Calculated properties

crystal; space group; system; theory; remark; result
HgSbTeI; Cm; (010) surface, 6.4 Å film; DFT-HSE06; -; CBM depth below vacuum 3.9 eV
ordered Hg0.5Zn0.5S; Pna21; (010) surface, 11.9 Å film; DFT-PBEsol; -; CBM depth below vacuum 4.5 eV
Ba3NiGe2O8; P-3m1; substitutional F on the O site (FO) (5-fold site), 1 in 16; SOGGA; -; "computed widest band gap in the vicinity of the Fermi level 0.533 eV; computed energy gap between occupied and unoccupied states 0.000 eV"
Ag2CuSbS4; I-42m; substitutional As on the S site (AsS), 1 in 16; PET-OMat-S (machine-learned potential); -; energy of substitution 0.9 eV
Zr5Te4; I4/m; substitutional In on the Zr site (InZr) (12-fold site), 1 in 15; DFT-PBEsol; -; energy of substitution 0.7 eV
Ag2ClF2; Fddd; (001) surface, 4.7 Å film; DFT-PBEsol; -; surface energy 0.2 J m⁻²
LaPd6Te2; I4mm; (100) surface, 4.1 Å film; BEEF-vdW; doubtful: it includes the strain energy of another functional's geometry; surface energy 0.9 J m⁻²
Ca3CrN3; Cmcm; (001) surface, 10.0 Å film; r2SCAN+rVV10; -; CBM depth below vacuum 2.8 eV
Ca2PdAu3In2; P3m1; substitutional Na on the Ca site (NaCa) (14-fold site), 1 in 8; HSE12s; -; DOS near EF (about ±0.4 eV) 0.385 states/eV per atom
Zr4GaSi; P4/mcc; (101) surface, 6.2 Å film; DFT-HSE06; doubtful: it includes the strain energy of another functional's geometry; surface energy 2.0 J m⁻²
ordered AlP0.2Sb0.8; I-4; neutral missing P atom (VP), 40-atom cell, from the pure elements; SevenNet-0 (machine-learned potential); doubtful: the cell's symmetry or starting geometry may have kept it from a lower structure; E_f 2.6 eV
Ag3PSe4; P-43n; neutral P vacancy, 32-atom cell; DFT-r2SCAN; doubtful: the moment doesn't fit the electron count, so bands are partly filled on this k-mesh; "total magnetic moment per cell 2.447 μB; largest local magnetic moment (spin contribution) 0.336 μB"
RhPt4; R-3m; (10-11) surface, 7.1 Å film; SOGGA; -; DOS near EF (about ±0.2 eV) 1.749 states/eV per atom
akimotoite (MgSiO3); R-3; substitutional Br on the O site (BrO), 16.7% Br; r2SCAN+D3(BJ); -; computed energy gap between occupied and unoccupied states 1.079 eV
Sc2Pd2Ag; P4/mbm; -; r2SCAN+SOC; doubtful: it includes the strain energy of another functional's geometry; ΔEf -0.7 eV atom⁻¹
AgF2; Pbcn; (010) surface, 15.9 Å film; DFT-r2SCAN; -; "mean distance to the closest neighbouring atom 2.081 Å; film thickness measured between the outermost atomic centers 14.23 Å; separation of the closest pair of atoms 2.026 Å"